Q: What does r2SCAN give for RuCs2F6 (I4/mmm, #139)?
A: The magnetic moment is 0.00 μB per atom.

Q: What does r2SCAN give for ZrMnAu4 (P4/mmm)?
A: The average QTAIM charge of Zr is 1.80 e, the average QTAIM charge of Mn is 1.05 e and the average QTAIM charge of Au is -0.71 e.